First-principles data

r²SCAN, for the best-conducting or the mean polarisation predicts that Er$_{2}$V$_{2}$O$_{7}$ (Fd-3m) has a photon energy at which transitions between bands give an ε2 of 1 for the best-conducting or the mean polarisation of 0.49 eV.